First-principles data

Q: What does DFT (LDA) give for non-polar orthorhombic Hf₀.₅Zr₀.₅O₂ (space group Pbcn) (relaxed lattice parameters and positions (zero stress), one Hf₁₆Zr₁₆O₆₄ SQS, no configurational averaging) (remark: not checked against measurements)?
A: The relative energy with respect to the ferroelectric Pca2_1 phase is 143.6 meV per formula unit.